Computed values

## bare AlN(10-10), surface Al atom (bonded to 3 N, and to N of the adsorbate; 0.1 Å above the adsorbate-free surface's top heavy atom; one of 2 alike) beside intact adsorbed Hf(NMe2)4, coverage 0.59 per nm²
r2SCAN ΔSCF on r2SCAN+rVV10 geometries results
remark: its lab check passed, but had no case like this; partly dissociated, with a bond stretched by over 18%; its calibration, in a metal, may not carry over
core-level Al 2p3/2 binding energy (from the vacuum level of the adsorbate-free surface, calibrated to one measured line): 77.40 eV

## α-quartz SiO2(10-10) surface with vicinal silanols at 7.6 per square nanometre, Al atom (in C2H6Al; bonded to 2 C, and to 2 O of the surface) of the adsorbed product of the step O-H* + AlMe3 → O-AlMe2* + CH4, coverage 0.76 per nm²
r2SCAN ΔSCF on r2SCAN+rVV10 geometries results
remark: its lab check passed, but had no case like this; its calibration, in a metal, may not carry over; the product may have lower forms
core-level Al 2p3/2 binding energy (from the vacuum level of the adsorbate-free surface, calibrated to one measured line): 78.89 eV

## bare (10-10) face of GaN, Al atom (bonded to 2 C, and to N of the surface) of intact adsorbed AlMe3, coverage 1.01 per nm²
r2SCAN ΔSCF on r2SCAN+rVV10 geometries results
remark: its lab check passed, but had no case like this; partly dissociated, with a bond stretched by over 18%; its calibration, in a metal, may not carry over; at best metastable, as a reacted form is lower
core-level Al 2p3/2 binding energy (from the vacuum level of the adsorbate-free surface, calibrated to one measured line): 78.54 eV

## bare α-Al2O3(0001), surface Al atom (bonded to 5 O; 1.5 Å below the adsorbate-free surface's top heavy atom) beside the adsorbed product of the step BCl3 → BCl2* + Cl*, coverage 0.73 per nm²
PBEsol ΔSCF on r2SCAN+rVV10 geometries results
remark: its lab check passed, but had no case like this; its calibration, in a metal, may not carry over; the product may have lower forms
core-level Al 2p3/2 binding energy (from the vacuum level of the adsorbate-free surface, calibrated to one measured line): 78.62 eV

## bare Al(111) slab, surface Al atom (bonded to 7 Al, and to Cl and W of the adsorbate; 0.3 Å above the adsorbate-free surface's top heavy atom) beside the adsorbed product of the step WCl5 → WCl4* + Cl*, coverage 0.91 per nm²
PBEsol ΔSCF on r2SCAN+rVV10 geometries results
remark: its lab check passed, but had no case like this; the product may have lower forms
core-level Al 2p3/2 binding energy (from the Fermi level, calibrated to one measured line): 73.20 eV
core-level Al 2p3/2 binding-energy shift (relative to the substrate's own line): 0.55 eV

## bare Cu(111), Al atom (bonded to C and 2 Cl, and to 3 Cu of the surface) of intact adsorbed AlMeCl2, coverage 1.14 per nm²
RPBE ΔSCF on r2SCAN+rVV10 geometries results
remark: its lab check passed, but had no case like this; its calibration, in a metal, may not carry over
core-level Al 2p3/2 binding energy (from the Fermi level, calibrated to one measured line): 73.32 eV

## NH2/H-terminated Si(100)-(2×1) (one of each per dimer, all NH2 on the same side of the dimer row), Al atom (bonded to 3 C, and to N of the surface) of intact adsorbed AlEt3, coverage 0.85 per nm²
r2SCAN ΔSCF on r2SCAN+rVV10 geometries results
remark: its lab check passed, but had no case like this; its calibration, in a metal, may not carry over
core-level Al 2p3/2 binding energy (from the vacuum level of the adsorbate-free surface, calibrated to one measured line): 76.04 eV

## hydroxylated monoclinic ZrO2(-111), with 4.5 bridging OH per nm², Al atom (bonded to 3 C, and to O of the surface) of intact adsorbed AlEt3, coverage 0.75 per nm²
r2SCAN ΔSCF on r2SCAN+rVV10 geometries results
remark: its lab check passed, but had no case like this; its calibration, in a metal, may not carry over; a bond of the surface opens
core-level Al 2p3/2 binding energy (from the vacuum level of the adsorbate-free surface, calibrated to one measured line): 76.66 eV

## OH/H-terminated Ge(100)-(2×1) (one of each per dimer, all OH on the same side of the dimer row), Al atom (in AlCl2; bonded to 2 Cl, and to 2 O of the surface) of the adsorbed product of the step O-H* + AlCl3 → O-AlCl2* + HCl, coverage 0.78 per nm²
r2SCAN ΔSCF on r2SCAN+rVV10 geometries results
remark: its lab check passed, but had no case like this; its calibration, in a metal, may not carry over; the product may have lower forms
core-level Al 2p3/2 binding energy (from the vacuum level of the adsorbate-free surface, calibrated to one measured line): 79.05 eV

## amorphous Ta2O5 with 4.7 OH per nm², Al atom (in C2H6AlO; bonded to O and C, and to 2 O of the surface) of the adsorbed product of the step O-AlEt2* + H2O → O-AlEt(OH)* + C2H6 (earlier: AlEt3 monomer binds at O-H and loses Et as C2H6), coverage 0.79 per nm²
r2SCAN ΔSCF on r2SCAN+rVV10 geometries results
remark: its lab check passed, but had no case like this; one small patch, and a learned potential made the glass; the surface is metastable, as it has a lower form; its calibration, in a metal, may not carry over; the product may have lower forms
core-level Al 2p3/2 binding energy (from the vacuum level of the adsorbate-free surface, calibrated to one measured line): 77.39 eV

## bare InAs(110), Al atom (in C2H6Al; bonded to 2 C, and to 2 As of the surface) of the adsorbed product of the step AlMe3 → AlMe2* + Me*, coverage 0.64 per nm²
PBEsol ΔSCF on r2SCAN+rVV10 geometries results
remark: its lab check passed, but had no case like this; its calibration, in a metal, may not carry over; the product may have lower forms
core-level Al 2p3/2 binding energy (from the vacuum level of the adsorbate-free surface, calibrated to one measured line): 77.76 eV

## bare (110) face of GaAs, Al atom (bonded to 3 C, and to As of the surface) of intact adsorbed AlEt3, coverage 0.74 per nm²
HSE06 ΔSCF on r2SCAN+rVV10 geometries results
remark: its lab check passed, but had no case like this; partly dissociated, with a bond stretched by over 18%; its calibration, in a metal, may not carry over
core-level Al 2p3/2 binding energy (from the vacuum level of the adsorbate-free surface, calibrated to one measured line): 78.08 eV

## hydroxylated w-ZnO(10-10), 3.0 OH_t + 3.0 OH_b + 3.0 H2O per nm², Al atom (in C4H10AlO; bonded to O and C, and to 2 O of the surface) of the adsorbed product of the step O-H* + AlMe2(OiPr) → O-AlMe(OiPr)* + CH4, coverage 0.75 per nm²
HSE06 ΔSCF on r2SCAN+rVV10 geometries results
remark: its lab check passed, but had no case like this; its calibration, in a metal, may not carry over; the product may have lower forms
core-level Al 2p3/2 binding energy (from the vacuum level of the adsorbate-free surface, calibrated to one measured line): 78.24 eV